| Crystal | Space group | Method | Bulk modulus [GPa] |
|---|---|---|---|
| Sc3In5 | Cmmm | r2SCAN | 70 |
| TaPt2 | Cmcm | r2SCAN | 265 |